Computed values

Within HISS, Hf3Ti2Se10 in #12 is found to have a calculated band gap of 0.9 eV.

A neutral Mg-on-Pd antisite defect (Mg_Pd) (site 1 of 3) in Mg2Pd3Sn2 in #160 (28 atoms/cell) was studied in mBEEF, where its density of states within about 0.4 eV of the Fermi level equals 0.369 states/eV per atom.

Within TM, a neutral H interstitial in CaInAlS4 in Cmcm (28-atom cell, from the pure elements) (remark: doubtful: it includes the strain energy of another functional's geometry) is found to have a formation energy of 1.1 eV.

titanite-type CaAlSiO4F was studied in DFT (PBEsol), where its hole mass (harmonic mean over directions) equals 2.858 m_e, its shear modulus (Hill average) equals 76.99 GPa, its Young's modulus (Hill average) equals 193.1 GPa, its Poisson's ratio (Hill average) equals 0.254, its longitudinal speed of sound in a polycrystal equals 8.254 km/s and its transverse speed of sound in a polycrystal equals 4.738 km/s.

A (010) slab of GaAlS3 in #62 (7.1 Å slab) was studied in rev-vdW-DF2 (remark: doubtful: it includes the strain energy of another functional's geometry), where its surface energy equals 0.6 J/m².

A (100) slab of HfCo2B2 in #139 (6.8 Å slab) was studied in DFT (r2SCAN), where its density of states within about 0.2 eV of the Fermi level equals 0.624 states/eV per atom.

La5P4Sb in #12 was studied in PET-OMAD-S (machine-learned potential) (remark: without LO-TO splitting), where its highest zone-center phonon equals 231 cm⁻¹.

Within DFT (PBEsol), Sn at the As position (Sn_As) in BaPtAs2O8 in #12 (sublattice concentration 1/6) (remark: doubtful) is found to have a net spin moment of the cell of 0.110 μB and a largest spin moment on one atom of 0.033 μB.

Rb3FeO3 in #12 was studied in PBEsol+DMFT, where its largest lasting moment of a d shell in the paramagnet equals 4.643 μB and its largest instantaneous moment of a d shell equals 4.677 μB.

A (110) slab of HfZr4Zn5 in #123 (9.3 Å slab) was studied in hybrid DFT (HSE06) (remark: doubtful: it includes the strain energy of another functional's geometry), where its surface energy equals 1.9 J/m².

Within PET-OMat-S (machine-learned potential), ScNi2Sb in #194 is found to have a volume of 16 Å³ per atom.

Within PBE0, S at the Te position (S_Te) (site 1 of 2) in CsLaTe2 in #160 (sublattice concentration 1/14) is found to have a calculated widest gap near the Fermi level of 3.198 eV and a calculated gap between filled and empty levels of 3.198 eV.

Within HISS, the (11-20) surface of YHfPt4Ga2 in P-6m2 (8.6 Å film) is found to have a calculated band gap of 0.0 eV.

Within MS-B86bl, an ultrathin sheet of GeBiTe3 in #11 (1 layer thick) (remark: doubtful) is found to have a density of states within about 0.2 eV of the Fermi level of 0.481 states/eV per atom.

MgGa2Te4 in I-42m was studied in DFT (PBEsol) (remark: without LO-TO splitting), where its highest zone-center phonon equals 259 cm⁻¹.

Within HISS, the (110) surface of Rb2NaCrF6 in Fm-3m (5.9 Å film) is found to have an ionization energy of 7.9 eV.

Y2Pt10AlGa3 in #38 was studied in SOGGA11, where its density of states within about 0.4 eV of the Fermi level equals 0.245 states/eV per atom.

Within DFT (PBEsol), Cd at the Mn position (Cd_Mn) in CuMnTe2 in #115 (with 25% cadmium) is found to have a density of states within about 0.4 eV of the Fermi level of 0.478 states/eV per atom, a spin polarisation near the Fermi level of 49.92 % and a largest spin moment on one atom of 3.978 μB.

Within hybrid DFT (HSE06), a (100) slab of Y2IrNiAl in #44 (6.2 Å slab) is found to have a calculated band gap of 0.0 eV.

Within r²SCAN+D3(BJ)-ATM, a neutral C vacancy (Vac_C) (next to 4 Ti and 2 V) in TiVC in #119 (pure-element reservoirs, 30-atom supercell) is found to have a formation energy of 2.5 eV.

A sheet of Hf2SSe3 was studied in HLE17, where its calculated widest gap near the Fermi level equals 1.073 eV and its calculated gap between filled and empty levels equals 1.073 eV.

Within r²SCAN+rVV10, a neutral Mn-on-Ti antisite in TiMn2Al in Fm-3m (32-atom cell, from the pure elements) (remark: doubtful: the run may have ended in a false, metastable or unconverged electronic or spin state) is found to have a formation energy of 1.1 eV.

Ti2Co3Pt3 in #166 was studied in DFT (r2SCAN) (remark: doubtful), where its density of states within about 0.4 eV of the Fermi level equals 0.417 states/eV per atom, its spin polarisation near the Fermi level equals -76.10 %, its shear modulus (Hill average) equals 118.1 GPa, its Young's modulus (Hill average) equals 299.5 GPa, its elastic constant C11 equals 413.1 GPa and its elastic constant C12 equals 152.0 GPa.

Ti on a lattice site (Ti_Na) in body-centered cubic Na (sublattice concentration 1/32) was studied in MS-B86bl, where its density of states within about 0.4 eV of the Fermi level equals 0.519 states/eV per atom, its spin polarisation near the Fermi level equals 9.48 % and its largest spin moment on one atom equals 1.972 μB.

A (100) slab of CaCo2Sn2 in #139 (6.3 Å slab) was studied in vdW-DF-cx+SOC, where its density of states within about 0.2 eV of the Fermi level equals 1.294 states/eV per atom, its largest spin moment on one atom equals 1.364 μB and its largest orbital moment on one atom, in size equals 0.171 μB.

Within DFT (r2SCAN), a neutral O vacancy (V_O) (site 1 of 2) in CdIn2SnO6 in #146 (pure-element reservoirs, 30-atom supercell) is found to have a formation energy of 4.1 eV.

Within DFT (r2SCAN), HfTiRh6In4 in #38 is found to have a formation energy of -0.7 eV per atom.

Within hybrid DFT (HSE06), a (110)-cut slab of VWFe2 (about 8 Å thick, with nickel in place of the outermost iron) is found to have a density of states within about 0.2 eV of the Fermi level of 0.499 states/eV per atom.

Within MACE-MPA-0 (machine-learned potential), a (101) slab of AgCu3 in #129 (8.0 Å slab) is found to have a surface energy of 1.2 J/m².

Within HSE12, Mg2Zn3Al2 in C2/m is found to have a density of states within about 0.2 eV of the Fermi level of 0.254 states/eV per atom.

A (010) slab of SrRhBi in #11 (11.3 Å slab) was studied in DFT (r2SCAN), where its density of states within about 0.2 eV of the Fermi level equals 0.593 states/eV per atom.

Within DFT (r2SCAN), La4NP2Sb in #63 is found to have a density of states within about 0.4 eV of the Fermi level of 0.137 states/eV per atom.